DFT results

* near-interface Ga vacancy, Si3N4 on the polar faces of Al0.25Ga0.75N, 0.7 Å into the Al0.25Ga0.75N from interface 1, the metal face, (0001), of Al0.25Ga0.75N against Si3N4, site bonded to 4 N: TASK (remark: one site in one model; includes a wider rearrangement of the stack; the same calculation in HSE06 missed its lab check) Et − Ev (+1/-1), Al0.25Ga0.75N 1.32 eV